{"compound": "an O vacancy near the interface of SiO2 on Ge(001)", "system": "2.8 Å into the amorphous SiO2 from interface 2, at a site bonded to 2 Si, Fermi level at the VBM of Ge, against O2 molecules", "method": "hybrid DFT (HSE06)", "remark": "one site in one model; not converged with the cell's size; not checked against measurements", "defect formation energy in charge state +2 [eV]": 7.49}
{"compound": "adsorbed AlHBr on the Al-terminated ZrAl3(110) slab in the D0₂₃ structure", "method": "r²SCAN+rVV10//rev-vdW-DF2", "remark": "the same calculation in rev-vdW-DF2 missed its lab check", "formation energy using bulk aluminum and the gas-phase HBr molecule as references [eV]": -2.00}
{"compound": "H_O (one H on an O site) in amorphous In-Ga-Sn oxide with In:Ga:Sn = 4:1:1", "system": "site average, E_F at the conduction-band edge, referenced to ½O2 and ½H2", "method": "hybrid DFT (HSE06)", "remark": "a learned potential made the glass; not checked against measurements", "formation energy in charge state +1 [eV]": 2.76}
{"compound": "SiF on Si-terminated tetragonal WSi2(112) with 12.1 preadsorbed O atoms per nm²", "system": "cell cross-section 1.24 nm^2", "method": "RPBE//rev-vdW-DF2", "remark": "the same calculation in rev-vdW-DF2 missed its lab check on clean surfaces; the surface itself rearranges; the layer rearranges into a higher form than its reference, and a lower one may exist; an adsorbed state may be short-lived; may include a further rebuilding of the surface", "formation energy taking HF(g), SiH4(g) and H2(g) as reference states [eV]": -0.21, "change in E_ads with respect to the pristine surface (positive = less strongly bound) [eV]": 0.65}
{"compound": "CH2 on the Si-terminated IrSi(011) surface (axes b < a < c) with a precoverage of 7.6 Si per nm²", "system": "cell cross-section 1.57 nm^2", "method": "r²SCAN+rVV10//rev-vdW-DF2", "remark": "the same calculation in rev-vdW-DF2 missed its lab check on clean surfaces", "formation energy w.r.t. CH4(g) + H2(g) [eV]": -0.31, "change in E_ads with respect to the pristine surface (positive = less strongly bound) [eV]": -0.91}
{"compound": "Hf-site In near the a-HfO2/a-In2O3 interface", "system": "in a-HfO2 at 5.4 Å from interface 1, site with 7 bonds to O, E_F set at the a-In2O3 valence-band edge, against tetragonal In and hcp Hf phases", "method": "hybrid DFT (HSE06)", "remark": "one site in one model; includes a wider rearrangement of the stack; a hybrid's energy for a metal is a doubtful reference; not checked against measurements", "defect formation energy in charge state +1 [eV]": 6.58}
{"compound": "CHOH adsorbed on Rh(211) precovered with 9.4 CO per nm²", "system": "1.07 nm² cell", "method": "optB88-vdW//rev-vdW-DF2", "remark": "the same calculation in rev-vdW-DF2 missed its lab check on clean surfaces", "formation energy taking CH4(g), H2O(g) and H2(g) as reference states [eV]": 1.28}
{"compound": "Al(C2H5)(dmap) adsorbed on Al/Cu-terminated η2-CuAl(001) (axes b < c < a)", "system": "dmap: 1-dimethylamino-2-propoxide", "method": "r²SCAN+rVV10//rev-vdW-DF2", "remark": "the same calculation in rev-vdW-DF2 missed its lab check", "reaction energy of formation from solid aluminum and the gases CH4, H2O, NH3 and H2 [eV]": 3.38}
{"compound": "O vacancy near the interface of Hf0.5Zr0.5O2/SiO2 on the (001) surface of Si", "system": "4.6 Å into the amorphous Hf0.5Zr0.5O2 from interface 2, the first interface of SiO2 with Hf0.5Zr0.5O2, at a site bonded to 2 Hf + 1 Zr, Fermi level at the VBM of Si, against O2 molecules", "method": "hybrid DFT (HSE06)", "remark": "one site in one model; a nearby site is lower; a lower state of another sort isn't counted; not checked against measurements", "defect formation energy in charge state 0 [eV]": 6.02}
{"compound": "Cl_i defect in amorphous In-Zn oxide, cation ratio In:Zn = 1:5", "system": "mean over sites, Fermi level at the conduction band minimum, against ½Cl2", "method": "HSE06 (relaxed in HSE06)", "remark": "a learned potential made the glass; not checked against measurements", "formation energy in charge state -1 [eV]": -0.66}
{"compound": "P-site vacancy close to the HfO2/InP(001) interface (In-terminated substrate)", "system": "2.0 Å into the InP from interface 2, the lower cation-terminated (001) face of InP against HfO2, at a site bonded to 4 In, Fermi level at the VBM of InP, against black P", "method": "HISS", "remark": "one site in one model; includes a wider rearrangement of the stack; not checked against measurements", "defect formation energy in charge state 0 [eV]": 3.04, "defect formation energy in charge state -1 [eV]": 4.49}
{"compound": "oxygen vacancy near the Al2O3/Si(001) interface", "system": "1.0 Å into the amorphous Al2O3 from interface 2, the lower (001) face of Si against Al2O3, at a site bonded to 2 Al + 1 Si, Fermi level at the VBM of Si, against O2 molecules", "method": "HISS", "remark": "one site in one model; a nearby site is lower; a lower state of another sort isn't counted; not checked against measurements", "defect formation energy in charge state 0 [eV]": 4.84}
{"compound": "nitrogen substituting for oxygen in amorphous gallium zinc oxide with Ga:Zn = 1:1", "system": "site average, E_F at the conduction-band edge, referenced to ½N2 and ½O2", "method": "hybrid DFT (HSE06)", "remark": "a learned potential made the glass; not checked against measurements, and a related check on crystals missed", "formation energy in charge state +1 [eV]": 6.21, "formation energy in charge state -1 [eV]": 3.38}
{"compound": "lithium interstitial close to the amorphous Al2O3/amorphous InGa3Zn2O8 interface", "system": "0.6 Å into the amorphous Al2O3 from interface 2, bonded to 1 Al + 5 O at charge +1, Fermi level at the VBM of amorphous InGa3Zn2O8, against bcc Li", "method": "hybrid DFT (HSE06)", "remark": "one site in one model; a hybrid's energy for a metal is a doubtful reference; not checked against measurements", "defect formation energy in charge state +1 [eV]": -4.11}
{"compound": "Si-site In near the a-SiO2/a-InGaZnO4 interface", "system": "0.9 Å into the amorphous SiO2 from interface 2, at a site bonded to 4 O, Fermi level at the VBM of amorphous InGaZnO4, against tetragonal In and Si", "method": "hybrid DFT (HSE06)", "remark": "one site in one model; includes a wider rearrangement of the stack; not converged with the cell's size; a hybrid's energy for a metal is a doubtful reference; not checked against measurements", "defect formation energy in charge state +1 [eV]": 5.84}
{"compound": "CH3NH on Al-terminated Ni2Al3(10-11)", "method": "r²SCAN+rVV10//rev-vdW-DF2", "remark": "the same calculation in rev-vdW-DF2 missed its lab check", "formation energy taking CH4(g), NH3(g) and H2(g) as reference states [eV]": -0.67}
{"compound": "N on Si's site near the interface of pseudomorphic Si0.75Ge0.25 on Si(001)", "system": "0.3 Å into the Si0.75Ge0.25 from interface 1, at a site bonded to 1 Ge + 3 Si, Fermi level at the VBM of Si0.75Ge0.25, against N2 molecules and Si", "method": "hybrid DFT (HSE06)", "remark": "one site in one model; not checked against measurements", "defect formation energy in charge state +1 [eV]": 1.47, "defect formation energy in charge state 0 [eV]": 1.51, "defect formation energy in charge state -1 [eV]": 2.09}
{"compound": "CH2 adsorbed on Mo(110) with a precoverage of 2.7 CH2CHCH2 nm⁻²", "system": "cell cross-section 1.12 nm^2", "method": "RPBE//rev-vdW-DF2", "remark": "the same calculation in rev-vdW-DF2 missed its lab check on clean surfaces", "formation energy w.r.t. CH4(g) + H2(g) [eV]": 0.72, "change in E_ads with respect to the pristine surface (positive = less strongly bound) [eV]": 0.01}
{"compound": "F_i in low-density a-InGaZnO4 (ρ = 4.75 g/cm³)", "system": "site where it relaxes to a fluoride ion in charge state -1, F coordinated to two In atoms at 2.10 and 2.23 Å, E_F at the CBM, relative to ½F2", "method": "DD-PBE0", "remark": "a learned potential made the glass; not checked against measurements; one site in one model; includes a lasting rearrangement of the glass", "formation energy in charge state -1 [eV]": -4.59}
{"compound": "CH2 on Ru(0001) at an initial Cp coverage of 1.9 nm⁻²", "system": "cell cross-section 1.59 nm^2", "method": "optB88-vdW//rev-vdW-DF2", "remark": "the same calculation in rev-vdW-DF2 missed its lab check on clean surfaces", "formation energy w.r.t. CH4(g) + H2(g) [eV]": 0.60}
{"compound": "adsorbed SiHCl on Si–Ti-terminated C54-TiSi2(131) (lattice constants ordered a < b < c)", "method": "rev-vdW-DF2", "remark": "this method missed its lab check", "formation energy taking SiH4(g), HCl(g) and H2(g) as reference states [eV]": -2.40}
{"compound": "CF3CO on O/Ir(111) at an O precoverage of 5.8 atoms/nm²", "system": "cell cross-section 1.03 nm^2", "method": "optB88-vdW//rev-vdW-DF2", "remark": "the same calculation in rev-vdW-DF2 missed its lab check on clean surfaces", "formation energy referenced to gas-phase H2O, CH4, HF and H2 [eV]": 3.74, "change in E_ads with respect to the pristine surface (positive = less strongly bound) [eV]": 0.25}
{"compound": "a Mo vacancy near the interface of amorphous SiO2 on monolayer MoS2", "system": "3.1 Å into the monolayer MoS2 from interface 1, at a site bonded to 6 S, Fermi level at the VBM of monolayer MoS2, against bcc Mo", "method": "r²SCAN+rVV10", "remark": "one site in one model; includes a wider rearrangement of the stack; the carrier is trapped on other atoms nearby; not converged with the cell's size; not checked against measurements", "defect formation energy in charge state -3 [eV]": 11.44}
{"compound": "(CH3)3CN adsorbed on Al-terminated Al3Ta(110) precovered with 17.2 Al per nm²", "system": "1.4 nm² cell", "method": "rev-vdW-DF2", "remark": "this method missed its lab check on clean surfaces", "formation energy taking CH4(g), NH3(g) and H2(g) as reference states [eV]": 1.22, "change in E_ads with respect to the pristine surface (positive = less strongly bound) [eV]": -0.32}
{"compound": "O vacancy near the interface of HfO2/SiO2 on the (110) surface of Si", "system": "0.2 Å into the amorphous SiO2 from interface 1, the upper (110) face of Si against SiO2, at a site bonded to 2 Si, Fermi level at the VBM of Si, against O2 molecules", "method": "HISS", "remark": "one site in one model; not checked against measurements", "defect formation energy in charge state +1 [eV]": 6.98, "defect formation energy in charge state 0 [eV]": 4.60, "defect formation energy in charge state -1 [eV]": 7.99}
{"compound": "CHNH adsorbed on the Al/Cu-terminated (101) surface of θ-CuAl2", "method": "optB88-vdW//rev-vdW-DF2", "remark": "the same calculation in rev-vdW-DF2 missed its lab check", "formation energy taking CH4(g), NH3(g) and H2(g) as reference states [eV]": 1.32}
{"compound": "O-vacancy defect near the interface of an amorphous La2O3 film on amorphous SiO2", "system": "4.0 Å into the a-La2O3 layer from interface 2, bonded to 4 La, E_F at E_V(a-La2O3), reference: O2 molecules", "method": "hybrid DFT (HSE06)", "remark": "one site in one model; the defect moves or rebonds away from this site; not converged with the cell's size; a lower structure may be missing; not checked against measurements", "defect formation energy in charge state +2 [eV]": -2.10}
{"compound": "oxygen interstitial close to the amorphous Al2O3/amorphous InGaZnO4 interface", "system": "0.5 Å into the amorphous InGaZnO4 from interface 2, bonded to 1 O + 1 Zn at charge +2, bonded to 1 Al + 2 In + 1 Zn at charge -2, Fermi level at the VBM of amorphous InGaZnO4, against O2 molecules", "method": "hybrid DFT (HSE06)", "remark": "one site in one model; not checked against measurements", "defect formation energy in charge state +1 [eV]": -0.61, "defect formation energy in charge state 0 [eV]": 1.00}
{"compound": "interstitial C near the interface between nitrided SiO2 and the polar faces of 4H-SiC", "system": "5.6 Å into the amorphous SiO2 from interface 2, the C face, (000-1), of 4H-SiC against nitrided SiO2, bonded to 2 O + 1 Si at charge +2, bonded to 1 O + 2 Si at charge -2, Fermi level at the VBM of 4H-SiC, against graphite", "method": "HISS", "remark": "one site in one model; includes a wider rearrangement of the stack; its rebonding leaves an atom further out short of a bond; involves a charge that breaks a bond of the interface's own; not converged with the cell's size; not checked against measurements", "defect formation energy in charge state -2 [eV]": 10.75}
{"compound": "CH3C(CH)(CH2)NH2 on the (111) surface of platinum", "method": "rev-vdW-DF2", "remark": "this method missed its lab check", "formation energy taking CH4(g), NH3(g) and H2(g) as reference states [eV]": 2.69}
{"compound": "Ni(CH3N(CH3)CH2CHN(CH3)CH3)Cl2 adsorbed on Ni/Si-terminated NiSi(010) (axes b < a < c)", "method": "RPBE//rev-vdW-DF2", "remark": "the same calculation in rev-vdW-DF2 missed its lab check; some starts fell apart, so it may be short-lived; may include a sideways shift of the top layer, which this method favours", "reaction energy of formation from solid nickel and the gases CH4, NH3, HCl and H2 [eV]": 6.60}
{"compound": "atomic H adsorbed on Co/Si-terminated CoSi(100) precovered with 2.6 acac per nm²", "system": "1.56 nm² cell, acac: acetylacetonate", "method": "rev-vdW-DF2", "remark": "this method missed its lab check on clean surfaces", "E_f [reference species: H2(g)] [eV]": -0.17}